DFT results

WC predicts that tetragonal MgNiSi in P4/nmm, no. 129 has a heat of formation of -0.43 eV/atom.